{"compound": "bare Si(100) in the p(2×2) buckled-dimer reconstruction", "system": "surface Si atom (bonded to 3 Si, and to O of the adsorbate; 0.3 Å below the adsorbate-free surface's top heavy atom) beside reacted HCOOH (split into CHO2 (on Si) and H (on Si)), θ = 0.85 nm⁻²", "method": "PBEsol ΔSCF on r²SCAN+rVV10 geometries", "remark": "other products may be lower", "core-level Si 2p3/2 binding energy (from the vacuum level of the adsorbate-free surface, calibrated to one measured line) [eV]": 105.19, "core-level Si 2p3/2 binding-energy shift (relative to the substrate's own line) [eV]": 0.85}
{"compound": "gas-phase reaction GeHEt3 → GeHEt2 + Et", "method": "a collision-limit estimate on CCSD(T)//PBE0-D3(BJ)", "remark": "not checked against measurements", "log10 of an upper bound on the high-pressure rate constant in s⁻¹ (200 °C)": -14.9, "log10 of an upper bound on the high-pressure rate constant in s⁻¹ (300 °C)": -8.7, "log10 of an upper bound on the high-pressure rate constant in s⁻¹ (400 °C)": -4.4}
{"compound": "gas-phase dissociation Ir(MeCp)(chd)⁻ (rearranged) → Ir(MeCp)⁻ + chd", "system": "chd: 1,3-cyclohexadiene", "method": "ωB97M-V//ωB97X-D3(BJ)", "remark": "not checked against measurements; the ion is at best metastable", "dissociation energy at 0 K [eV]": 2.93}
{"compound": "h-BN on monolayer WSe2", "system": "W atom (bonded to 6 Se at 2.52 Å; 3.2 Å into the monolayer WSe2 from the interface) in a stack", "method": "HSE06 ΔSCF on HSE06+D3(BJ) geometries", "remark": "atoms' shifts narrowly missed their lab check; one small model of the interface", "core-level W 4f binding-energy shift (relative to the mean line inside the monolayer WSe2) [eV]": 0.00}
{"compound": "YAG (yttrium aluminum garnet)", "system": "Ti_Y defect", "method": "DD-RSH-CAM", "remark": "this method missed its lab check on levels", "zero phonon line (electron capture at charge +1) [eV]": 4.33, "relaxation energy (electron capture at charge +1) [eV]": 1.37, "mean phonon energy (electron capture at charge +1) [meV]": 78, "classical barrier to nonradiative capture (electron capture at charge +1) [eV]": 1.61, "emission peak if radiative (electron capture at charge +1) [eV]": 2.97, "emission width at 300 K (electron capture at charge +1) [eV]": 0.81}
{"compound": "H-covered 4H-SiC(000-1) with bilayer steps", "system": "reaction NH3(g) + H* → NH2* + H2(g) (exchange with a surface group; the two bonds swap partners) at a surface Si atom at a step's edge, 2.62 nm² cell", "method": "ωB97M-V//r²SCAN+rVV10", "remark": "not checked against measurements", "adsorption energy before reaction (negative if bound) [eV]": -0.23, "reaction energy (from the separated reactants to the separated products) [eV]": -0.37, "reaction energy (from the separated reactants to the adsorbed products, before desorption) [eV]": -0.44, "desorption energy of the gaseous product [eV]": 0.07}
{"compound": "fluorine incorporated in place of oxygen in an amorphous In-Ga-O network (In-to-Ga ratio of 3 to 1)", "system": "replacing O that was bonded to In at 2.13, 2.21, 2.31 and 2.64 Å, Fermi energy at the conduction band edge, with respect to ½F2 and ½O2", "method": "HSE06 (relaxed in HSE06)", "remark": "a learned potential made the glass; not checked against measurements; one site in one model", "formation energy (charge +1) [eV]": -1.85}
{"compound": "the gas-phase reaction Al(C2H5)2(CH3) → Al(C2H5)(CH3) + C2H5", "method": "RPBE//PBE0-D3(BJ)", "remark": "not checked against measurements", "reaction enthalpy at 298 K [kJ/mol]": 271.0}
{"compound": "antipolar orthorhombic Pbca ZrO2 with a titanium cation fraction of 6.25%", "system": "lattice-matched to the polar phase's (111) plane under -2% biaxial strain, own minimum-energy orientation, cation disorder from a single Zr30Ti2O64 SQS", "method": "HSE06 on r²SCAN+rVV10 geometries", "remark": "not checked against measurements", "highest filled level relative to the polar Pca21 film's (aligned at the anions) [eV]": -0.11, "lowest empty level relative to the polar Pca21 film's (aligned at the anions) [eV]": -0.12}
{"compound": "rhombohedral molybdenum disulphide", "system": "C_S defect, at the 3a Wyckoff position with 3 Mo nearest neighbours, average distance 2.40 Å", "method": "HSE06", "transition level above valence band (0/-1) [eV]": 0.64, "transition level below conduction band (0/-1) [eV]": 0.70}
{"compound": "CCHCHCHCC adsorbed on the Ir(211) surface", "method": "rev-vdW-DF2", "remark": "this method missed its lab check", "formation energy (against CH4(g) and H2(g)) [eV]": 5.71}
{"compound": "aqueous cleavage of the Si-O bond of Si(OSi(OH)3)(OH)2-OSi(OH)3 (a cluster model of SiO2) by F⁻", "system": "extra explicit waters: 3, etchant: 1 M, mechanism: associative", "method": "r²SCAN-D4/SMD//B3LYP-D4", "remark": "this method missed its lab check; the change with temperature is unreliable", "log10 of the Eyring rate per bond in s⁻¹ (80 °C, 1 mol/L of etchant)": 4.4}